DFT results

adsorbate-free Mo (110) facet, surface Mo atom (bonded to 10 Mo, and to C and Mo of the adsorbate; 0.1 Å above the adsorbate-free surface's top heavy atom) beside intact adsorbed Mo(C6H6)2, coverage = 0.89/nm2
functional: PBEsol ΔSCF on r²SCAN+rVV10 geometries
remark: its lab check passed, but had no case like this; partly dissociated, with a bond stretched by over 18%; at best metastable, as a reacted form is lower
core-level Mo 3d5/2 binding energy (from the Fermi level, calibrated to one measured line): 227.85 eV
core-level Mo 3d5/2 binding-energy shift (relative to the substrate's own line): -0.04 eV